Calculated properties

| formula | case | functional | remark | vertical electron detachment energy of the anion [eV] |
|---|---|---|---|---|
| gaseous Si(nBu)F3 | name: butyltrifluorosilane | B2GP-PLYP-D3(BJ)//ωB97X-D3(BJ) | not checked against measurements; the ion is at best metastable | 1.63 |
| gaseous Ti(NEt2) | name: (diethylamido)titanium | B2GP-PLYP-D3(BJ)//ωB97X-D3(BJ) | not checked against measurements | 0.72 |